The (11-20) surface plane of FrPbCO<sub>3</sub>F (P-6m2) (13.5 Å thick) was studied in MS-B86bl, where its IP equals 5.3 eV. Within PBEsol, the (010) surface plane of Tl<sub>2</sub>Cu<sub>2</sub>ZrS<sub>4</sub> (C2/m) (5.6 Å thick) is found to have an IP of 4.7 eV. Within HSE03, a 2D form of orthorhombic copper germanate (1-layer) (remark: not the ground state) is found to have an IP of 7.9 eV. The (100) surface plane of SrCaTi<sub>2</sub>O<sub>6</sub> (I-42m) (8.1 Å thick) was studied in LDA+U, where its IP equals 6.3 eV. Within HSE06, the (010) surface of MgPb2Sn2Se5 (Imm2) (12.0 Å film) is found to have an IP of 4.5 eV. Within rev-vdW-DF2, a sheet of GaAlSe3 (C2/m) (1 layer) is found to have an IP of 6.3 eV. Within HISS+SOC, a 2D form of Ca<sub>2</sub>PbI<sub>6</sub> (P-31m) (1-layer) is found to have an IP of 7.2 eV. A 2D form of SnGeSSe (P2<sub>1</sub>/m) (1-layer) was studied in rev-vdW-DF2, where its IP equals 4.9 eV. The (10-10) surface of ScGaN2 (R-3m) (4.5 Å film) was studied in sX-LDA, where its IP equals 3.4 eV. A 2D form of Hf<sub>2</sub>S<sub>3</sub>Se (Pm) (1-layer) was studied in HSE06+D3, where its IP equals 6.6 eV. In experiments on SiO2 (amorphous), the ionisation energy is 9.4 eV. The (001) surface plane of silica (SiO<sub>2</sub>) (P2<sub>1</sub>/c) (12.3 Å thick) was studied in r2SCAN, where its IP equals 8.7 eV. Within HSE06, cadmium on the mercury site in a sheet of mercuric iodide (HgI<sub>2</sub>) (1 in every 8 substituted) is found to have an IP of 7.1 eV.